CdSnPSb (space group R3m), (11-20) surface, 8.7 Å film by DFT (PBE) → surface energy per unit area 0.43 J m-2
Si4Ge3C (space group Cm, No. 8) by GFN1-xTB (tight binding) → atomic volume 19.6 A^3/atom
ScBi2FeO6 (space group R3) by DFT (PBEsol) (remark: not the ground state) → lattice constant a 5.641 angstrom, cell length c 14.07 angstrom
NiTi2 (space group Fm-3m), neutral Ni vacancy, 24-atom cell by DFT (PBE) → density of states within about 0.4 eV of the Fermi energy 1.604 states/eV per atom
GeBi2Te4 (space group R3m, No. 160) by rVV10 → lattice constant a 4.423 angstrom, cell length c 42.32 angstrom, volumetric mass density 6.956 g/cm^3, mean NN distance 3.076 angstrom, average interlayer distance d 14.11 angstrom [experiment: GeBi2Te4 (hexagonal, R-3m): density 7.54 g/cm³]
Sn3Si (space group P1, No. 1) by MACE-MPA-0 (machine-learned potential) (remark: doubtful) → E_f 0.16 eV/atom
CuSi2P3 (11-20) (space group P3m1, No. 156), 3.7 Å slab by DFT (PBE) → surface energy per unit area 0.41 J m-2
MoW2 (010) (space group Fmmm, No. 69), 6.8 Å slab by DFT (PBE) → mean NN distance 2.693 angstrom, film thickness t from the outermost nuclear positions 4.353 angstrom, shortest interatomic distance d_min 2.693 angstrom
V2ZrH4 (space group I41/a, No. 88) by BLYP → E_f -0.34 eV/atom
Zr3HfCa4S12 (space group Pm, No. 6) by DFT (PBEsol) → atomic volume 20.9 A^3/atom
PtCoOSe (space group R3m), (11-20) surface, 4.6 Å film by CHGNet 0.3.0 (machine-learned potential) → surface energy per unit area 0.36 J m-2
Zr3CN (space group R-3, No. 148) by DFT (PBEsol) → E_f -1.15 eV/atom
Al8Co3Ir5 (space group Amm2, No. 38) by DFT-LDA → density of states within about 0.4 eV of the Fermi energy 0.298 states/eV per atom
GeSi3 (space group R3m, No. 160) by HSE06@PBE → calculated Eg^dir 1.791 eV
NaTaO3 (sodium tantalum oxide) (space group R3c, No. 161) by SevenNet-l3i5+D3(BJ) (machine-learned potential) (remark: doubtful: the cell is unstable against strain in DFT) → elastic stiffness coefficient c44 22.53 GPa, νH 0.344, longitudinal wave velocity of the polycrystalline aggregate 5.388 km s⁻¹, transverse elastic wave velocity in the polycrystal 2.630 km s⁻¹, elastic Debye temperature θD 384.6 K
Ti4HfN5 (space group C2/m, No. 12), neutral V_N (next to 6 Ti), 30-atom cell, μi = μi(pure element) by PET-OMat-S (machine-learned potential) → defect formation enthalpy ΔHf 2.97 eV